Calculated properties

| crystal | space group | theory | result |
|---|---|---|---|
| CeGdPt6 | P4/mmm | r²SCAN | 5d-projected electron count per Ce site in the occupied bands 2.7; occupied Ce 5d band centre relative to EF -3.76 eV; 4f-projected electron count per Ce site in the occupied bands 1.0; occupied Ce 4f band centre relative to EF -2.04 eV; 5d-projected electron count per Gd site in the occupied bands 2.2; occupied Gd 5d band centre relative to EF -3.51 eV |
| RhSn | P6/mmm | r²SCAN | 4d-projected electron count per Rh site in the occupied bands 8.4; occupied Rh 4d band centre relative to EF -2.66 eV; 5s-projected electron count per Sn site in the occupied bands 1.4; occupied Sn 5s band centre relative to EF -7.90 eV; 5p-projected electron count per Sn site in the occupied bands 2.4; occupied Sn 5p band centre relative to EF -3.66 eV |
| InY₂La₂ | R3̄m, no. 166 | r²SCAN | 5s-projected electron count per In site in the occupied bands 1.2; occupied In 5s band centre relative to EF -5.36 eV; 5p-projected electron count per In site in the occupied bands 2.3; occupied In 5p band centre relative to EF -1.44 eV |
| Ga₂Y₅Si₂ | Cmce, no. 64 | r²SCAN | 4d-projected electron count per Y site in the occupied bands 2.0; occupied Y 4d band centre relative to EF -1.83 eV; 4s-projected electron count per Ga site in the occupied bands 1.2; occupied Ga 4s band centre relative to EF -6.06 eV; 4p-projected electron count per Ga site in the occupied bands 2.4; occupied Ga 4p band centre relative to EF -1.36 eV |
| Ba₃Nb₂O₁₈P₄ | P1̄, no. 2 | r²SCAN | 2p-projected electron count per O site in the occupied bands 5.0; O 2p-band center vs. VBM (occupied states) -2.55 eV |
| Cs₅SiAs₃ | Pnma, no. 62 | r2SCAN+rVV10 | 5p-projected electron count per Cs site in the occupied bands 5.9; Cs 5p-band center vs. VBM (occupied states) -9.76 eV; 3p-projected electron count per Si site in the occupied bands 2.6; 4s-projected electron count per As site in the occupied bands 1.7; As 4s-band center vs. VBM (occupied states) -9.55 eV; 4p-projected electron count per As site in the occupied bands 4.4 |
| Sn₃CaBa | P4₂/mmc, no. 131 | r²SCAN | 5p-projected electron count per Ba site in the occupied bands 6.0; occupied Ba 5p band centre relative to EF -14.04 eV; 5s-projected electron count per Sn site in the occupied bands 1.6; occupied Sn 5s band centre relative to EF -7.04 eV; 5p-projected electron count per Sn site in the occupied bands 3.2; occupied Sn 5p band centre relative to EF -2.04 eV |
| In2CrF4 | I4/mmm | r2SCAN+U | 5s-projected electron count per In site in the occupied bands 1.8; occupied In 5s band centre relative to EF -4.71 eV; 5p-projected electron count per In site in the occupied bands 0.6; occupied In 5p band centre relative to EF -6.24 eV; 3d-projected electron count per Cr site in the occupied bands 4.3; occupied Cr 3d band centre relative to EF -3.17 eV |